First-principles data

When Mn4Al3Si5 (space group P4mm) is calculated with r2SCAN meta-GGA, the net moment is 0.7 μB/atom.